According to PBEsol+SOC, a (001) slab of Co2Pt (I41/amd) (5.5 Å thin film) has an E_vac − EF of 5.18 eV.

At the MACE-MPA-0 (machine-learned potential) level, neutral Sb on the As site in Al4AsSb3 (P3m1) (72-atom supercell, referenced to the pure elements) shows a ΔEf of 0.43 eV.

At the HSE06 level, a (110)-oriented film of Rb2TeO2F4 (~10 Å thick ({10-10} of the parent hexagonal lattice), outermost Rb replaced by Cs) shows an ionisation energy of 6.69 eV.

At the GGA-PBEsol level, Sc3IrRhSn (I4/mmm) shows a N(E) within ~0.4 eV of EF of 0.503 states/eV per atom and a mixing enthalpy with respect to P4/mmm Sc3Ir2Sn and P4/mmm Sc3Rh2Sn of -4.740 meV per atom.